Simulation summary

| compound | space group | functional | me* [m0] |
|---|---|---|---|
| SrGeOS | Pbcm | DFT-r2SCAN | 0.69 |
| Cs₃Ag₂PuCl₈ | C2/m | r²SCAN+rVV10 | 27.00 |
| K₃SmSi₂O₇ | P6₃/mcm | DFT-r2SCAN | 0.59 |
| Na3SrB5O10 | P-1 | DFT-r2SCAN | 0.57 |
| Na₃Tb₂YTe₆ | C2/m | r²SCAN+rVV10 | 0.45 |
| Na2PaUO6 | P21/c | DFT-r2SCAN | 5.10 |
| CsK₂I₃ | Immm | r²SCAN+rVV10 | 0.36 |
| La₈Cu₃O₁₆ | P1 | DFT-r2SCAN | 2.60 |
| RbAgBe₂F₆ | C2/c | DFT-r2SCAN | 0.83 |
| Ba₂SrMoO₆ | C2/m | DFT-r2SCAN | 1.00 |
| BaTcO₄ | I4₁/a | DFT-r2SCAN | 2.40 |
| Rb₂As₃ | Fmmm | r²SCAN+rVV10 | 0.77 |